crystal  space group  case  expt.  theory  remark  result
orthorhombic Ba$_3$ScN$_3$  #62  -  -  r2SCAN meta-GGA  -  volume 22 Å³/atom
(OF2)(PF5)  Pm  -  -  PBE0  -  volume 20 Å³/atom
α-Cs$_2$CdI$_4$  #11  -  -  r2SCAN+rVV10  -  bulk modulus 10 GPa
rhombohedral NaGeB$_3$  #166  -  -  r2SCAN meta-GGA  -  density 3.45 g/cm³; energy above competing phases 26 meV/atom; cohesive energy 4.81 eV/atom
RuB  I41md  (116) surface  -  r2SCAN meta-GGA  -  surface energy 2.6 J/m2
hexagonal BiN  #186  -  -  r2SCAN meta-GGA  -  net magnetic moment 0.0 μB/atom
monoclinic Ta$_3$NbO$_6$F$_6$  #6  -  -  r2SCAN meta-GGA  -  volume 16 Å³/atom
rhombohedral KLaSe$_2$  #166  -  -  r2SCAN+rVV10  -  density 4.38 g/cm³; energy above competing phases -104 meV/atom; cohesive energy 4.74 eV/atom
La4NdRu4As2P2O6  I4/mmm  -  -  DFT (PBEsol)  4f levels left out  calculated band gap 0.0 eV
monoclinic YZrO$_3$  #5  -  -  r2SCAN meta-GGA  -  electronic permittivity by r2SCAN 6.65
rhombohedral Sc$_3$RhO$_6$  #148  temperature: 300  -  r2SCAN meta-GGA  -  lattice thermal conductivity in its best direction at 300 K by the Boltzmann equation in r2SCAN 16.71 W/(m K); mean lattice thermal conductivity with one isotope of each element at 300 K by the Boltzmann equation in r2SCAN 16.35 W/(m K); share of the heat-carrying phonons' scattering that is by four-phonon collisions at 300 K by the Boltzmann equation in r2SCAN 2.4 %; free path beyond which half of the heat is carried at 300 K by the Boltzmann equation in r2SCAN 71.9 nm; lattice thermal conductivity along a at 300 K by the Boltzmann equation in r2SCAN 16.71 W/(m K); lattice thermal conductivity along b at 300 K by the Boltzmann equation in r2SCAN 16.71 W/(m K)
kesterite Ag$_2$CdSnSe$_4$  -  -  Ag2CdSnSe4 (orthorhombic, Cmc21): formation enthalpy -300.8 kJ/mol, or -0.3897 eV/atom (298 K, EMF)  r2SCAN meta-GGA  -  formation energy -0.4 eV/atom